crystal  space group  system  theory  remark  result
hydroxylated (001) face of monoclinic-phase ZrO$_2$ with bridge-bonded OH at an areal density of 7.5 nm⁻²  -  band of the O-H stretch of hydrogen-bonded OH bonded to two Zr (the higher in wavenumber of 2 such; one mode per cell) at the reacting site after the step O-H* + MoO2Cl2 → O-MoO2Cl* + HCl, 1.1 nm² supercell  r²SCAN+rVV10  the product may have lower forms  mean length of the stretching bonds 0.980 Å; Cartesian force constant between the bond's two atoms (along the bond) 40.7 eV/Å²; hydrogen-bond length from H to O 1.92 Å
CCH$_2$CHCCCHCHC* fragmentation step giving CCH$_2$CHCC* + CHCHC* on an Ir(100) slab  -  -  optB88-vdW//rev-vdW-DF2  not checked against measurements  reaction energy (each species adsorbed separately) 0.35 eV
adsorbate-free β-Ga$_2$O$_3$(010)  -  etch step *GaF + HF(g) → *GaF-F + H (on 1 O), where F is shared with Ga (HF splitting its H-F bond; once the site has reacted with 1 HF), 1.37 nm² supercell  HSE06-D3(BJ)//r²SCAN+rVV10  a surface atom is also pulled from its site; the surface is metastable, as it has a lower form  computed gap of the thin slab with its surface states (with the products adsorbed) 3.01 eV
silver (Ag)  Fm-3m  under (111)[1-10] shear, all other stress components relaxed  r²SCAN  so low a stress is rough, and there may be a later peak  true shear stress (at 17.5% shear strain) 1.31 GPa
aqueous cleavage of the Si-Si bond of SiH2(NH2)-SiH3 (a cluster model of silicon-rich nitride) by water  -  associative mechanism, in pure water, 3 extra water molecules treated explicitly  r²SCAN-D4/SMD//B3LYP-D4  this method missed its lab check  Gibbs energy of the reactant complex relative to the separated reactants (25 °C) 13.1 kJ/mol; Gibbs energy of the first transition state relative to the separated reactants (Si-O forms and 4 H transfers, 25 °C) 59.8 kJ/mol; Gibbs energy of the first intermediate relative to the separated reactants (adduct, 25 °C) -10.3 kJ/mol; Gibbs energy of the second transition state relative to the separated reactants (Si-Si breaks, 25 °C) 57.8 kJ/mol; Gibbs energy of the second intermediate relative to the separated reactants (with the bond broken and a new group on the center, 25 °C) 44.1 kJ/mol; Gibbs energy of the product complex relative to the separated reactants (25 °C) -104.6 kJ/mol
surface reaction H$_2$O$_2$(ads) → OOH(ads) + H(ads) on Cp-covered Mo(110) (2.3 Cp nm⁻²)  -  1.75 nm² surface supercell  rev-vdW-DF2  this method missed its lab check on clean surfaces' barriers; only an estimate, as no saddle converged; a reactant or product has no intact minimum  energy of the transition state relative to the gas-phase reactant -1.53 eV
amorphous In-Zn oxide (In:Zn = 2:1)  -  O atom (neighbours In at 2.16 Å (which has 5 O), In at 2.16 Å (6 O), In at 2.22 Å (5 O), In at 2.41 Å (6 O); 2.7 Å from the defect) at interstitial H (charge -1; as H on metal; nearest metals In at 1.9 Å, In at 1.9 Å, In at 2.5 Å, In at 3.1 Å and In at 3.4 Å)  HSE06 ΔSCF on r²SCAN geometries  not checked against measurements; a learned potential made the glass; the structure isn't a minimum in HSE06; usually not the lowest form at this charge; includes a lasting rearrangement of the glass; without the cell's charged background, about 0.2 eV higher per unit of positive charge  core-level O 1s binding-energy shift (relative to its element's mean in the defect-free film) -0.50 eV
SiO$_2$ on the Si$_3$N$_4$ substrate  -  O atom (bonded to 1 Si at 1.64 Å and 1 As at 1.83 Å with an angle of 110°; bonded to the added As; 0.9 Å into the amorphous Si3N4 from the interface) at a Si dangling bond (backed by two N and one O) with As in place of the Si (charge -1; spin moment 1 μB; 0.1 Å into the amorphous Si3N4 from the interface) in a stack  PBEsol ΔSCF on HSE06 geometries  atoms' shifts narrowly missed their lab check; one small model of the interface; the mean of any spin-split line  core-level O 1s binding-energy shift (relative to the same atom without the defect) -1.49 eV
amorphous In-Ga oxide (In:Ga = 2:1)  -  Ga atom (with a share of the trapped electrons; neighbours O at 1.80, 1.85 and 1.86 Å; nearest metal In at 2.63 Å; 3.66 Å from the defect) at interstitial H (charge -1; as a hydroxyl; nearest metals In at 2.6 Å, In at 2.6 Å, In at 2.6 Å, Ga at 2.8 Å and In at 2.9 Å)  r²SCAN  such values missed their lab check; a learned potential made the glass; it may ionize in a larger cell; metals trap two of the electrons, and in HSE06 such forms are almost never as stable as charge +1  quadrupole coupling C_Q of ⁷¹Ga 33.0 MHz; field-gradient asymmetry η 0.30
amorphous indium gallium zinc oxide with an atomic ratio of In:Ga:Zn = 4:2:3  -  Ga atom (bonded to 4 O; 3.92 Å from the defect) at an O vacancy with one H 2.8 Å away (charge -1; as H on metal; the missing O was bonded to 3 In; the metals nearest to the vacant site are In at 1.9 Å, In at 2.0 Å, In at 2.5 Å, In at 3.1 Å and In at 3.2 Å)  LAK on r²SCAN geometries  such values missed their lab check; a learned potential made the glass; metals trap two of the electrons, and in HSE06 such forms are almost never as stable as charge +1  quadrupole coupling C_Q of ⁷¹Ga 17.4 MHz
trimethylsilylated amorphous SiO$_2$ (2.1 OSi(CH3)3 nm⁻², 2.1 OH nm⁻²)  -  etch step (*O)3Si(OSi(CH3)3) + HCl(g) → (*O)3SiCl + Si(CH3)3(OH)(g) (HCl replacing OSi(CH3)3), at the Si atom initially coordinated to four O atoms at 1.59, 1.61, 1.65 and 1.65 Å, breaking the 1.59 Å bond, 1.45 nm² supercell  HSE06-D3(BJ)//r²SCAN+rVV10 with a ωB97M-V cluster correction  r2SCAN+rVV10 missed its lab check on barriers; a higher saddle may lie on the way; one patch of a glass that a learned potential made; one site of one small amorphous model; the saddle covers only a later part of the step; the saddle covers only part of the step  reverse barrier (from the adsorbed products) 0.84 eV
W(110)–amorphous Al$_2$O$_3$–W(110) junction with O added at an areal density of 6.2 nm⁻²  -  O atom (bonded to 3 Al at 1.75 to 1.80 Å; 2.4 Å from the defect's centre; 3.4 Å into the amorphous Al2O3 from the electrode's outer plane) at F on O's site (1.8 Å into the amorphous Al2O3 from the electrode's outer plane) in a stack  r²SCAN ΔSCF  atoms' shifts narrowly missed their lab check; one small model of the interface; the stack has a lower, rebuilt form; includes a wider rearrangement of the stack; atoms move off their sites; the oxide's binding energies are probably too high  core-level O 1s binding energy (from the Fermi level, calibrated to one measured line) 531.55 eV
MoF$_6$* dissociation into MoF$_5$* and F* on Si-terminated Mo$_3$Si(110) with 17.7 preadsorbed Mo atoms per nm²  -  1.35 nm² surface supercell  harmonic transition-state theory on RPBE//rev-vdW-DF2  it may split as it lands; no saddle, as the path falls straight to the products; may be too fast, as any rise to the separated fragments isn't counted  log10 of the forward rate constant in s⁻¹ (200 °C) 12.4; log10 of the forward rate constant in s⁻¹ (300 °C) 12.5; log10 of the forward rate constant in s⁻¹ (400 °C) 12.5
H interstitial in amorphous In-Ga-Sn-O (In:Ga:Sn = 4:1:1)  -  155-atom model no. 2, E$_F$ = E$_{CBM}$, chemical potential from ½H$_2$  HSE06 (relaxed in HSE06)  a learned potential made the glass; not checked against measurements; includes a lasting rearrangement of the glass  formation energy at the most stable site (charge -1, as a hydroxyl beside two trapped electrons) -0.47 eV
Mo-doped MgZnO$_2$ (Pmc2₁) with 3.12% of the Zn sites replaced by Mo (6.6×10²⁰ cm⁻³)  -  ordered alloy, periodic array of neutral dopants, at the undoped r2SCAN lattice, second-lowest competing form, site symmetry m  r²SCAN  not checked against measurements  energy relative to the preferred form with site symmetry 1 0.27 eV; mean nearest-neighbor distance of Mo 2.119 Å; shortest nearest-neighbor distance of Mo 2.009 Å; longest nearest-neighbor distance of Mo 2.208 Å; displacement of Mo from the lattice site 0.29 Å; magnetic moment per dopant 3.87 μB
amorphous Ga-Zn oxide (Ga:Zn = 2:1)  -  Ga atom (bonded to 4 O at 1.80 to 1.93 Å) (the higher in coupling of 2 such), defect-free, quenched sample 5  r²SCAN with semicore states  such values missed their lab check; a learned potential made the glass  quadrupole coupling C_Q of ⁷¹Ga -13.5 MHz